Computed values

crystal, space group, system, method, remark, weakest principal silicon-29 hyperfine coupling [MHz], ²⁹Si principal hyperfine coupling constant (intermediate in magnitude) [MHz], ²⁹Si A-tensor eigenvalue of greatest magnitude [MHz]
N2 O1 Si2, "Cmc21, no. 36", "substitutional P on the Si site (P(Si)), charge 0, spin 1/2, about C1 symmetry, nucleus: Si with 1 O at 1.65 Å and 3 N at 1.72 to 1.73 Å, 3.02 Å from the atom with the most spin", HSE06, this charge is never the stable one; the isotropic part lacks core polarization, 4.21, 6.61, 7.55